Formula, Case, Method, Remark, Result
free-standing (100) slab of monoclinic (P21/c) ZrO2 with 4 cation layers, clean slab, r²SCAN+rVV10, not checked against measurements, "mean Bader charge of the cations in cation layer 1, counted inward from the surface and averaged over the two faces 2.58 e; mean Bader charge of the cations in cation layer 2, counted inward from the surface and averaged over the two faces 2.66 e"
unsupported 6-cation-layer Hf0.5Zr0.5O2 (100) slab cleaved from the centrosymmetric orthorhombic Pbcn phase, "indices for lattice parameters 4.9, 5.7 and 5.2 Å, cation planes alternately Hf and Zr, ε_biaxial = +1.5%, pristine surfaces", r²SCAN+rVV10, not checked against measurements, "mean Bader charge of the cations in cation layer 1, counted inward from the surface and averaged over the two faces 2.56 e; mean Bader charge of the cations in cation layer 2, counted inward from the surface and averaged over the two faces 2.68 e; mean Bader charge of the cations in cation layer 3, counted inward from the surface and averaged over the two faces 2.68 e"
unsupported (010) nanosheet comprising 6 cationic layers of antipolar Pbca-HfO2, "Miller indices referred to a 10.0 × 5.2 × 5.0 Å cell, under -1.5% biaxial strain, clean surfaces", r²SCAN+rVV10, not checked against measurements, "mean Bader charge of the cations in cation layer 1, counted inward from the surface and averaged over the two faces 2.57 e; mean Bader charge of the cations in cation layer 2, counted inward from the surface and averaged over the two faces 2.65 e; mean Bader charge of the cations in cation layer 3, counted inward from the surface and averaged over the two faces 2.65 e"